Simulation summary

Task: estimate the HSE06 result for a Ni-for-Ir substitution in rhombohedral SrIr2Zn in No. 166 (1 of 16 replaced) (remark: doubtful: it includes the strain energy of another functional's geometry).
Answer: substitutional energy 0.00 eV

Task: estimate the r²SCAN result for Sb substituting for Ni (site 2 of 2) in NiWO4 in C2/m (1 in 4).
Answer: total magnetic moment per cell 5 μ_B and largest atomic spin magnetic moment 1.570 μ_B

Task: estimate the MS0 result for tetragonal RbTl4AgO2S in No. 123 (remark: doubtful: the cell and its end members may not have kept one structure).
Answer: ΔE_mix vs. P4/mmm Rb5AgO2S and P4/mmm Tl5AgO2S -5.152 meV atom⁻¹

Task: estimate the r²SCAN result for Pt3GeBi5 in P31m.
Answer: formation enthalpy -0.21 eV atom⁻¹

Q: What does rev-vdW-DF2 give for the (11-20) surface of TiCu2Al4 in R3m (7.0 Å film) (remark: doubtful: it includes the strain energy of another functional's geometry)?
A: The surface energy is 1.34 J/m².

Task: estimate the r²SCAN result for Fe substituting for Al (next to 9 Al and 3 Mo) in MoAl5 in C2/c (1 in 30).
Answer: density of states within about 0.4 eV of the Fermi energy 0.224 states/eV per atom, electron spin polarization in an energy window around EF -14.69 %, total magnetic moment per cell 2.876 μ_B and largest atomic spin magnetic moment 2.664 μ_B

Task: estimate the r²SCAN result for hexagonal Sc4SnBiN2 in No. 187.
Answer: atomic volume 17.3 Å³ per atom

Task: estimate the BEEF-vdW result for orthorhombic Fe4Co in No. 69 (remark: doubtful: it includes the strain energy of another functional's geometry).
Answer: formation enthalpy -0.02 eV atom⁻¹